Simulation summary

decomposition of MoN(CO)* to Mo(CO)* + N* on the Mo/N-terminated (001) surface of β-Mo2N by rev-vdW-DF2 (remark: the saddle has no imaginary mode on a rigid slab) => Mo-N distance in the transition state (breaking bond) 2.79 Å, net Bader charge on the adsorbate in the transition state -1.42 e, zero-point correction to the forward barrier -0.04 eV
reaction Mo((CH3)3CN)2(N(CH3)2)2* → Mo((CH3)3CN)2(N(CH3)2)* + N(CH3)2* on Mo(110) precovered with 9.1 O per nm², 1.75 nm² cell by rev-vdW-DF2 (remark: the saddle has no imaginary mode on a rigid slab) => Mo-N distance in the transition state (breaking bond) 2.77 Å, net Bader charge on the adsorbate in the transition state -0.38 e, zero-point correction to the forward barrier -0.02 eV
reaction Mo(CH3C(CH2)(CH3)N)((CH3)3CN)* → Mo((CH3)3CN)* + CH3C(CH2)(CH3)N* on Si-terminated hexagonal MoSi2(10-11) by rev-vdW-DF2 (remark: the saddle has no imaginary mode on a rigid slab) => Mo-N distance in the transition state (breaking bond) 3.40 Å, net Bader charge on the adsorbate in the transition state -2.68 e, zero-point correction to the forward barrier -0.04 eV